{"formula": "sarcopside-type Ni3P2O8", "sg": "P21/c", "xc": "LDA+U", "magnetic moment per atom [μB/atom]": 0.46}
{"formula": "cubic TaMnNiAl", "sg": "F-43m, no. 216", "xc": "RPBE", "mean density of states in a window of roughly ±0.2 eV centred on EF [states/eV per atom]": 0.802, "⟨vF⟩ [10⁵ m/s]": 2.807}
{"formula": "rhombohedral GeSb2S4", "sg": "R-3m, no. 166", "case": "(0001) in-plane biaxial strain of +1%, no out-of-plane cell relaxation", "xc": "LDA", "mean density of states in a window of roughly ±0.2 eV centred on EF [states/eV per atom]": 0.404, "E_strained − E_unstrained [meV/atom]": 2.137, "mean in-plane stress σ∥ (positive = tensile) [GPa]": 1.608}
{"formula": "In2O3", "sg": "Pbcn", "case": "-3.6% uniaxial strain along [001]", "xc": "GGA-PBEsol", "computed band-gap energy [eV]": 0.89, "observed": "unstrained In2O3 (cubic, Ia-3): band gap = 2.8 eV (direct)"}
{"formula": "Al2SeS", "sg": "P3m1", "case": "P3m1 order with 33% unlike pairs", "xc": "r²SCAN+D4", "remark": "doubtful: it includes the strain energy of another functional's geometry", "total energy with respect to the P-6m2 configuration with 33% unlike-atom pairs [meV/atom]": -0.002}
{"formula": "GaBP2", "sg": "P3m1", "case": "+2% uniaxial strain along [0001], other dimensions held", "xc": "HSE06@PBE", "computed band-gap energy [eV]": 0.98}
{"formula": "alpha-LiFeO2-type lithium indium oxide", "case": "+2.4% biaxial strain parallel to (001)", "xc": "GGA-PBEsol", "low-frequency dielectric constant": 25.6}
{"formula": "monoclinic In2GaPSb2", "sg": "C2/m, no. 12", "xc": "PET-MAD-S 1.6 (machine-learned potential)", "formation energy [eV per atom]": 0.00}
{"formula": "Ag4Cu3Al", "sg": "Pmm2", "xc": "r²SCAN", "a-axis length [Å]": 2.849, "b-axis length [Å]": 8.850, "lattice parameter c [Å]": 4.722, "mass density [g cm⁻³]": 9.053, "nearest-neighbor distance averaged over all atoms [Å]": 2.640, "minimum distance from Ag to its nearest neighbors [Å]": 2.651}
{"formula": "tetragonal ordered Hf0.25Zr0.75Se2", "sg": "I-42m, no. 121", "xc": "GGA-PBE", "average volume per atom [A^3/atom]": 24.4}
{"formula": "aluminum arsenide", "case": "under uniaxial strain of +1.5% in the [111] direction, other dimensions fixed", "xc": "GGA-PBEsol", "nearest-neighbor distance averaged over all atoms [Å]": 2.469, "minimum distance from As to its nearest neighbors [Å]": 2.469, "longest center-to-vertex distance in the As coordination polyhedron [Å]": 2.483}
{"formula": "trigonal Ti3Mo3C4Si2", "sg": "P-3m1, no. 164", "xc": "SevenNet-l3i5 (machine-learned potential)", "c44 [GPa]": 93.81}
{"formula": "Ni2InSn", "sg": "Fm-3m", "xc": "SCAN", "mean density of states in a window of roughly ±0.2 eV centred on EF [states/eV per atom]": 0.324, "⟨vF⟩ [10⁵ m/s]": 8.141}
{"formula": "Fe2P-type Pt2Ge", "case": "under uniaxial strain of +2.25% in the [1-100] direction, other dimensions fixed", "xc": "optB86b-vdW", "mean density of states in a window of roughly ±0.2 eV centred on EF [states/eV per atom]": 0.226}
{"formula": "hexagonal InAuTe", "sg": "P6_3/mmc, no. 194", "xc": "optB88-vdW", "frequency of the lowest Γ-point optical mode (negative values denote imaginary frequencies) [1/cm]": -44.29}
{"formula": "monoclinic VPtSe4", "sg": "P2/m, no. 10", "xc": "vdW-DF-cx", "average volume per atom [A^3/atom]": 21.0}
{"formula": "titanium mononitride", "case": "fixed InN cell", "xc": "WC", "computed band-gap energy [eV]": 0.00, "observed": "unstrained TiN (phase not stated): band gap = 0 eV (metallic, no gap)"}
{"formula": "orthorhombic cadmium metastannate", "xc": "SCAN", "remark": "doubtful: it includes the strain energy of another functional's geometry", "formation energy [eV per atom]": -1.67}
{"formula": "Tl2Hf2MnF14", "sg": "C2/m", "xc": "r²SCAN", "largest on-site spin moment [Bohr magnetons]": 4.640}
{"formula": "rhombohedral LaLuAl2O6", "sg": "R32, no. 155", "xc": "GGA-PBE", "average volume per atom [A^3/atom]": 10.7}
{"formula": "tetragonal MnRu3", "sg": "P4/mmm, no. 123", "xc": "GGA-PBE", "remark": "doubtful", "mean density of states in a window of roughly ±0.2 eV centred on EF [states/eV per atom]": 1.318, "⟨vF⟩ [10⁵ m/s]": 4.274}
{"formula": "tetragonal V13Co3", "sg": "P4/mmm, no. 123", "xc": "MACE-MPA-0 (machine-learned potential)", "average volume per atom [A^3/atom]": 12.8}
{"formula": "anatase-type stannic oxide", "sg": "I4_1/amd, no. 141", "case": "ε_[110] = -2%, uniaxial", "xc": "GGA-PBEsol", "E_strained − E_unstrained [meV/atom]": 2.016, "uniaxial stress (tension positive) [GPa]": -2.200}
{"formula": "SnSb2Te4", "case": "sheet, +1.2% biaxial strain in its plane", "xc": "HSE06", "computed band-gap energy [eV]": 0.80}